Computed values

We ran HISS on H-decorated O vacancy near the interface of amorphous Al2O3 on amorphous In3GaZn2O8 (2.6 Å into the amorphous In3GaZn2O8 from interface 1) (remark: one site in one model; the defect moves or rebonds away from this site; a lower structure may be missing; the passivant doesn't stay bonded at the defect; includes a wider rearrangement of the stack; its depth differs with its charge; not checked against measurements) and found that its dissociation energy for release of a free H atom, E_F = E_VBM of a-In3GaZn2O8 is 6.43 eV and its H binding energy with E_F at midgap of a-In3GaZn2O8 (free-atom reference, positive = bound) is 4.83 eV.
We ran r²SCAN+rVV10 on a full inhibitor layer of pentanenitrile (bound by BuCN → C5H8N* + ½ H2) on clean TiN(100) (1.78 nm² cell, 2.8 molecules per nm²) and found that its work function (WF) is 3.51 eV.